Task: estimate the DFT-PBE result for orthorhombic VLaO3 (ferromagnetic (001) planes stacked antiferromagnetically).
Answer: magnetic moment per atom 0.00 Bohr magnetons per atom

Q: What does DFT-PBEsol give for TiTe (Fm-3m, no. 225) (remark: not the ground state)?
A: The magnetic moment per atom is 0.27 Bohr magnetons per atom.